SiZrCN (space group P4/mmm)
functional: r²SCAN
Debye temperature derived from elastic moduli: 789.4 K